Calculated properties

According to B2GP-PLYP-D3(BJ)//ωB97X-D3(BJ), the gas-phase ion-pair formation e⁻ + SiH(NMe2) → SiH⁻ + NMe2⁺ (rearranged) + e⁻ (remark: not checked against measurements) has a 0 K thermochemical limit for the reaction of 8.66 eV. According to r2SCAN on HSE06 geometries, Sr on La's site next to a vacancy of O in hexagonal La2O3 (P-3m1) (charge 0, spin 1/2, on the O site with 6 La at a mean 2.73 Å, about Cs symmetry, nucleus: La with 7 O at 2.35 to 2.73 Å, 5.52 Å from the atom with the most spin) has a N↑ − N↓ in the atom's Voronoi cell of 0.001 electrons. At the r2SCAN level, W migration by the interstitial mechanism in cubic Sc2O3 (Ia-3) (path: the lowest for long-range travel, charge +2) (remark: the supercell may bias an open shell's anisotropy; not checked against measurements) shows a strain derivative of the migration barrier for biaxial strain in the (001) plane (tensile positive), minimum over orientations of -144 meV/%, a strain derivative of the migration barrier for biaxial strain in the (001) plane (tensile positive), maximum over orientations of 138 meV/%, a min. dE_m/dε over orientations (uniaxial stress ∥ [110], tensile ε > 0) of -102 meV/% and a maximum strain derivative of the migration barrier over orientations, uniaxial stress along [110] (tensile strain positive) of 125 meV/%. According to r2SCAN, an In atom (bonded to 6 O at 2.08 to 2.35 Å) in amorphous In-Zn-O with In:Zn = 2:1 (defect-free, quenched sample 6) (remark: such values missed their lab check, which had only other elements; a learned potential made the glass) has a ¹¹⁵In nuclear quadrupole coupling constant (C_Q) of -209 MHz and an asymmetry parameter of the nuclear quadrupole interaction of 0.85.